First-principles data

At the LAK ΔSCF on r2SCAN geometries level, a random atom in InGaZnO4 in the amorphous phase (defect-free) (remark: not checked against measurements; a learned potential made the glass) shows a mean O 1s binding energy of 64 sites minus that of all O atoms in the defect-free film of 0.02 eV, a minimum ΔEB(O 1s) over 64 sites, referenced to the mean for O in the defect-free film of -0.94 eV, a highest of 64 site-resolved oxygen 1s binding-energy shifts, with the oxygen mean in the defect-free film taken as zero of 1.10 eV, a 1σ of the O 1s CLS (N = 64 sites) of 0.46 eV, a chemical shift of the O 1s binding energy with respect to its average in the defect-free film, averaged over the 5 O atoms bound to 2 Ga and 1 Zn of 0.39 eV and an average O 1s binding energy shift of the 6 O atoms coordinated by 2 In, 1 Ga and 1 Zn, with respect to the O average in the defect-free film of -0.03 eV.